{"compound": "H:Si(001)-2×1", "system": "band of the rock of BH2 bonded to two Si (one mode per cell) at the reacting site after the step BH3(g) + H* → BH2* + H2(g) (at a surface Si atom), 2.4 nm² surface cell", "method": "r2SCAN+rVV10", "remark": "not checked against measurements; this method's intensities are noisy on Si and Ge, and weak ones by twofold or more; the product may have lower forms", "infrared intensity (per cell, field normal to the surface) [km/mol]": 0.0}
{"compound": "(101)-oriented alpha-cristobalite SiO2 with 4.9 Q3 Si-OH surface sites per nm²", "system": "band of the antisymmetric C-H stretch of CH3 bonded to O (6 modes per cell) at the reacting site after the step O-H* + Hf(OMe)4 → O-Hf(OMe)3* + MeOH, 1.6 nm² surface cell", "method": "PBEsol", "remark": "not checked against measurements; the product may have lower forms", "infrared intensity (per cell, field normal to the surface) [km/mol]": 14}
{"compound": "β-Si3N4(0001) with 6.0 NH2 and 6.0 NH per nm²", "system": "band of the bend of NH bonded to two Si (the higher in wavenumber of 2 such; 2 modes per cell) at the reacting site before the step N-H* + MoCl5 → N-MoCl4* + HCl, 1.5 nm² cell", "method": "PBEsol", "remark": "not checked against measurements; rough, from few k-points", "infrared intensity (per cell, summed over both in-plane directions) [km/mol]": 430}
{"compound": "hydroxylated monoclinic HfO2(-111), with 2.3 terminal OH and 2.3 bridging OH per nm²", "system": "band of the bend of OH bonded to two Hf (mixed with the Hf-O stretch of OH bonded to two Hf; the 3rd highest in wavenumber of 3 such; one mode per cell) at the reacting site before the step O-HfCl3* + H2O → O-HfCl2(OH)* + HCl (earlier: HfCl4 binds at O-H and loses Cl as HCl), 1.3 nm² cell", "method": "PBEsol", "remark": "not checked against measurements; rough, from few k-points", "infrared intensity (per cell, summed over both in-plane directions) [km/mol]": 100}